Calculated properties

r2SCAN predicts that an O atom (bonded to 2 In and 1 Ga; 3.22 Å from the defect) at an O vacancy (charge 0; the missing O was bonded to 3 In; nearest metals In at 1.9 Å, In at 1.9 Å, In at 2.5 Å, In at 3.0 Å and Ga at 3.4 Å) in amorphous In-Ga-Zn-O (In:Ga:Zn = 3:2:1) (remark: not checked against measurements; a learned potential made the glass; with the core hole its sign may differ) has an initial-state chemical shift of the O 1s binding energy from its mean in the defect-free film of 0.28 eV and an O 1s binding energy shift in the initial-state approximation, relative to the same atom without the defect of 0.20 eV. r2SCAN predicts that an O atom (bonded to 2 In and 1 Ga; 3.68 Å from the defect) at an O vacancy holding two H (charge +2; as one H on metal and a hydroxyl; the missing O was bonded to 2 In and 1 Ga; nearest metals Ga at 1.9 Å, In at 2.2 Å, In at 2.2 Å, In at 3.4 Å and In at 3.7 Å) in indium gallium oxide (amorphous, 2 In per 1 Ga) (remark: not checked against measurements; a learned potential made the glass; without the cell's charged background, about 0.2 eV higher per unit of positive charge; with the core hole its sign may differ) has an initial-state chemical shift of the O 1s binding energy from its mean in the defect-free film of -0.26 eV and an O 1s binding energy shift in the initial-state approximation, relative to the same atom without the defect of 0.22 eV. r2SCAN gives an O atom (bonded to 2 In and 2 Zn; 2.97 Å from the defect) at an O vacancy holding one H (charge -1; as H on metal; the missing O was bonded to 4 Zn; nearest metals Zn at 1.8 Å, Zn at 1.9 Å, Zn at 2.1 Å, Zn at 2.1 Å and Ga at 3.5 Å) in amorphous In-Ga-Zn-O (In:Ga:Zn = 5:1:6) (remark: not checked against measurements; a learned potential made the glass; it may ionize in a larger cell; metals trap two of the electrons, and in HSE06 such forms are almost never as stable as charge +1; without the cell's charged background, about 0.2 eV higher per unit of positive charge; with the core hole its sign may differ) an initial-state chemical shift of the O 1s binding energy from its mean in the defect-free film of -0.13 eV and an O 1s binding energy shift in the initial-state approximation, relative to the same atom without the defect of -0.29 eV. r2SCAN predicts that an O atom (bonded to 2 In and 1 Ga; 2.88 Å from the defect) at an O vacancy holding one H (charge -1; as H on metal; the missing O was bonded to 2 In, 1 Ga and 1 Zn; nearest metals Ga at 2.1 Å, In at 2.2 Å, Zn at 2.2 Å, In at 2.4 Å and Zn at 3.2 Å) in amorphous In-Ga-Zn-O (In:Ga:Zn = 1:3:2) (remark: not checked against measurements; a learned potential made the glass; it may ionize in a larger cell; metals trap two of the electrons, and in HSE06 such forms are almost never as stable as charge +1; without the cell's charged background, about 0.2 eV higher per unit of positive charge; with the core hole its sign may differ) has an initial-state chemical shift of the O 1s binding energy from its mean in the defect-free film of 0.07 eV and an O 1s binding energy shift in the initial-state approximation, relative to the same atom without the defect of 0.04 eV. r2SCAN gives an O atom (bonded to 1 In, 1 Ga and 1 Zn; 2.93 Å from the defect) at interstitial H (charge -1; as a hydroxyl; nearest metals Ga at 2.3 Å, Ga at 2.4 Å, In at 2.7 Å, In at 2.8 Å and In at 3.0 Å) in amorphous In-Ga-Zn oxide (In:Ga:Zn = 2:3:1) (remark: not checked against measurements; a learned potential made the glass; metals trap two of the electrons, and in HSE06 such forms are almost never as stable as charge +1; includes a lasting rearrangement of the glass; without the cell's charged background, about 0.2 eV higher per unit of positive charge; with the core hole its sign may differ) an initial-state chemical shift of the O 1s binding energy from its mean in the defect-free film of -0.19 eV and an O 1s binding energy shift in the initial-state approximation, relative to the same atom without the defect of -0.14 eV. r2SCAN gives an O atom (bonded to 3 Ga; 3.64 Å from the defect) at interstitial H (charge -1; as a hydroxyl; nearest metals Zn at 2.4 Å, Zn at 2.5 Å, Ga at 2.6 Å, Zn at 2.7 Å and Ga at 3.2 Å) in gallium zinc oxide (amorphous, 1 Ga per 2 Zn) (remark: not checked against measurements; a learned potential made the glass; the structure isn't a minimum in HSE06; metals trap two of the electrons, and in HSE06 such forms are almost never as stable as charge +1; includes a lasting rearrangement of the glass; without the cell's charged background, about 0.2 eV higher per unit of positive charge; with the core hole its sign may differ) an initial-state chemical shift of the O 1s binding energy from its mean in the defect-free film of 0.71 eV and an O 1s binding energy shift in the initial-state approximation, relative to the same atom without the defect of -0.20 eV. r2SCAN predicts that an O atom (bonded to 1 In, 1 Ga and 1 Zn; 3.45 Å from the defect) at interstitial H (charge -1; as a hydroxyl; nearest metals Zn at 2.6 Å, In at 2.7 Å, In at 3.0 Å, In at 3.1 Å and In at 3.1 Å) in amorphous In-Ga-Zn oxide (In:Ga:Zn = 2:1:1) (remark: not checked against measurements; a learned potential made the glass; metals trap two of the electrons, and in HSE06 such forms are almost never as stable as charge +1; includes a lasting rearrangement of the glass; without the cell's charged background, about 0.2 eV higher per unit of positive charge; with the core hole its sign may differ) has an initial-state chemical shift of the O 1s binding energy from its mean in the defect-free film of -0.19 eV and an O 1s binding energy shift in the initial-state approximation, relative to the same atom without the defect of 0.14 eV. r2SCAN predicts that an O atom (bonded to 3 Ga; 3.64 Å from the defect) (the lower in shift of 2 such) at an O vacancy holding two H (charge +2; as one H on metal and a hydroxyl; the missing O was bonded to 3 Ga; nearest metals Ga at 1.9 Å, Ga at 2.3 Å, Ga at 2.5 Å, Ga at 2.7 Å and Ga at 2.9 Å) in Ga2O3 in the amorphous state (remark: not checked against measurements; a learned potential made the glass; without the cell's charged background, about 0.2 eV higher per unit of positive charge; with the core hole its sign may differ) has an initial-state chemical shift of the O 1s binding energy from its mean in the defect-free film of 0.02 eV and an O 1s binding energy shift in the initial-state approximation, relative to the same atom without the defect of -0.02 eV. r2SCAN predicts that an O atom (bonded to 2 Ga and 1 Zn; 2.54 Å from the defect) at an O vacancy holding one H (charge -1; as H on metal; the missing O was bonded to 1 Ga and 3 Zn; nearest metals Ga at 1.6 Å, Zn at 1.8 Å, Zn at 2.1 Å, Zn at 2.7 Å and Ga at 3.2 Å) in gallium zinc oxide (amorphous, 1 Ga per 5 Zn) (remark: not checked against measurements; a learned potential made the glass; metals trap two of the electrons, and in HSE06 such forms are almost never as stable as charge +1; without the cell's charged background, about 0.2 eV higher per unit of positive charge; with the core hole its sign may differ) has an initial-state chemical shift of the O 1s binding energy from its mean in the defect-free film of -0.19 eV and an O 1s binding energy shift in the initial-state approximation, relative to the same atom without the defect of -0.07 eV. r2SCAN predicts that an O atom (bonded to 2 Ga and 1 Zn; 2.90 Å from the defect) at an O vacancy holding one H (charge +1; as H on metal; the missing O was bonded to 3 Ga; nearest metals Ga at 1.9 Å, Ga at 2.4 Å, Ga at 2.8 Å, Zn at 2.9 Å and Zn at 3.4 Å) in gallium zinc oxide (amorphous, 1 Ga per 1 Zn) (remark: not checked against measurements; a learned potential made the glass; without the cell's charged background, about 0.2 eV higher per unit of positive charge; with the core hole its sign may differ) has an initial-state chemical shift of the O 1s binding energy from its mean in the defect-free film of -0.15 eV and an O 1s binding energy shift in the initial-state approximation, relative to the same atom without the defect of -0.24 eV. r2SCAN predicts that an O atom (bonded to 3 In and 1 Ga; 3.33 Å from the defect) at an O vacancy with one H 4.0 Å away (charge -1; as H on metal; the missing O was bonded to 2 In and 2 Zn; the metals nearest to the vacant site are Ga at 1.6 Å, In at 1.6 Å, Zn at 2.1 Å, Ga at 3.2 Å and Zn at 3.4 Å) in amorphous In-Ga-Zn-O (In:Ga:Zn = 3:1:1) (remark: not checked against measurements; a learned potential made the glass; it may ionize in a larger cell; metals trap two of the electrons, and in HSE06 such forms are almost never as stable as charge +1; without the cell's charged background, about 0.2 eV higher per unit of positive charge; with the core hole its sign may differ) has an initial-state chemical shift of the O 1s binding energy from its mean in the defect-free film of 0.11 eV and an O 1s binding energy shift in the initial-state approximation, relative to the same atom without the defect of -0.30 eV. r2SCAN predicts that an O atom (bonded to 3 Ga and 1 Zn; 2.97 Å from the defect) at an O vacancy (charge 0; the missing O was bonded to 2 Ga; nearest metals Ga at 1.7 Å, Ga at 1.7 Å, Zn at 2.7 Å, Ga at 2.9 Å and Zn at 3.1 Å) in amorphous In-Ga-Zn-O (In:Ga:Zn = 1:4:1) (remark: not checked against measurements; a learned potential made the glass; with the core hole its sign may differ) has an initial-state chemical shift of the O 1s binding energy from its mean in the defect-free film of 0.54 eV and an O 1s binding energy shift in the initial-state approximation, relative to the same atom without the defect of 0.21 eV.